DFT results

C9H12F9OP (space group R3c) by r2SCAN+rVV10 shifted to the HSE06 gap -> direct optical absorption onset E_onset at 1 μm⁻¹ 7.84 eV, calculated offset of the absorption onset above the band gap 0.38 eV, direct optical absorption onset E_onset at 10 μm⁻¹ 9.20 eV, α_direct at λ = 589 nm 0.00 per μm, ideal solar cell efficiency for a 0.5 μm thick absorber with direct absorption only 0.0 %
FeCoP2 (space group Pmc21) by r2SCAN -> D(EF) 0.17 per eV per atom
Nb8Co2RhSb4 (space group I-42m) by r2SCAN -> atomic volume 18.0 Å3/atom
trigonal YPt2In2 (space group P-3m1) by r2SCAN -> Re εr at 633 nm wavelength -0.71, ε″(633 nm) 25
orthorhombic SiAs (space group Cmc21) by r2SCAN+rVV10 -> atomic volume 23.0 Å3/atom
orthorhombic SrPt (space group Pnma) by r2SCAN -> Re εr at 633 nm wavelength 2.0, ε″(633 nm) 13
orthorhombic Ca2AgPaS5 (space group Cmc21) by r2SCAN+rVV10 -> formation enthalpy -1.76 eV per atom
monoclinic Eu(NO3)3 (space group P21/c) by r2SCAN+rVV10 -> Eu magnetic moment 6.04 Bohr magnetons
rock-salt SnS (space group Fm-3m) by r2SCAN -> imaginary part of the interband dielectric function at 0.5 eV 16, imaginary part of the interband dielectric function at 0.75 eV 13, imaginary part of the interband dielectric function at 1 eV 13, imaginary part of the interband dielectric function at 1.25 eV 16, imaginary part of the interband dielectric function at 1.5 eV 19, imaginary part of the interband dielectric function at 2 eV 25
monoclinic BaSr2Zn2 (space group C2/c) by r2SCAN -> Zn–Zn nearest-neighbor distance 2.59 Å, shortest Sr–Zn distance 3.21 Å, shortest Ba–Zn distance 3.56 Å
rhombohedral AcMgGeI (space group R-3m) by r2SCAN+rVV10 -> hole eff. mass (ab plane) 2.1 m₀, hole mass parallel to the c-axis 21 m₀
γ2-Mn5Al8 (space group R3m) by r2SCAN -> G 62.2 GPa, Young's modulus of elasticity 151 GPa, ν 0.21, volumetric mass density 4.33 g/cm^3, hydrostatic bulk modulus 86.9 GPa, universal anisotropic index 0.02
hexagonal V4GeC2Sb (space group P-6m2) by r2SCAN -> number of 2p electrons per carbon atom in filled states 3.3, mean energy of the filled carbon 2p states measured from the Fermi level -4.52 eV, number of 5s electrons per antimony atom in filled states 1.6, mean energy of the filled antimony 5s states measured from the Fermi level -10.27 eV, number of 5p electrons per antimony atom in filled states 3.4
tetragonal HfTi2Sn (space group P4/mmm) by r2SCAN -> imaginary part of the interband dielectric function at 0.5 eV 42, imaginary part of the interband dielectric function at 0.75 eV 39, imaginary part of the interband dielectric function at 1 eV 35, imaginary part of the interband dielectric function at 1.25 eV 28, imaginary part of the interband dielectric function at 1.5 eV 21, imaginary part of the interband dielectric function at 2 eV 19
hexagonal Mg6PdSb2 (space group P-62m) by r2SCAN -> imaginary part of the interband dielectric function at 0.5 eV 22, imaginary part of the interband dielectric function at 0.75 eV 19, imaginary part of the interband dielectric function at 1 eV 23, imaginary part of the interband dielectric function at 1.25 eV 20, imaginary part of the interband dielectric function at 1.5 eV 14, imaginary part of the interband dielectric function at 2 eV 19
orthorhombic Ag2Au2Al (space group Cmc21) by r2SCAN -> perceptual lightness L* 87, CIE a* -1, CIELAB yellow-blue coordinate b* 4, colour coordinate C* (CIELAB) 4
monoclinic Ca2La2PdPt2 (space group C2/m) by r2SCAN -> number of 5d electrons per platinum atom in filled states 9.2, mean energy of the filled platinum 5d states measured from the Fermi level -3.19 eV
hexagonal K3Ge2Nb3O13 (space group P-62m) by r2SCAN shifted to the HSE06 gap -> refractive index at 589 nm (E ⊥ c) 2.04, refractive index nc at 589 nm 2.17
Y6AgSe5 (space group C2/m) by r2SCAN -> average QTAIM atomic volume of Ag 35.4 Å^3, average QTAIM atomic volume of Y 16.3 Å^3, average QTAIM atomic volume of Se 31.9 Å^3
tetragonal Ba2CuGa3Al4 (space group P-4m2) by r2SCAN -> Vzz(Ba) -3.74 ×10²¹ V/m², ηQ(Ba) 0.69, Ba NQCC (absolute value) 21.3 MHz, Ba NQR frequency ν_NQR (highest line) 11.5 MHz, Vzz(Cu) -2.28 ×10²¹ V/m², ηQ(Cu) 0.00
TlTaOBr2Cl2 (space group C2) by r2SCAN+rVV10 -> calculated smallest direct gap including spin–orbit coupling (SOC) 2.06 eV
Nb3PTe3 (space group P63/m) by r2SCAN -> absorption cross section per unit volume of a small sphere in water from 400 to 700 nm 14 μm²/μm³, absorption cross section per unit volume of a small sphere in water from 700 to 1350 nm 7.0 μm²/μm³
monoclinic BaSb3 (space group C2/m) by r2SCAN+rVV10 -> average QTAIM atomic volume of Ba 28.9 Å^3, average QTAIM atomic volume of Sb 36.8 Å^3
monoclinic Sr2Mn(OH)6 (space group P21/c) by HSE06 -> calculated minimum direct band gap 3.86 eV